Computed values

At the PET-OMAD-S (machine-learned potential) level, Ru1 Zn2 Zr3 (space group P4/mmm, #123) shows a C44 of 58.69 GPa, a ν (Hill average) of 0.346, a longitudinal sound velocity vl (polycrystalline) of 4.813 km s⁻¹, a vt (polycrystal) of 2.338 km s⁻¹ and a Debye temperature from elastic constants of 301.1 K.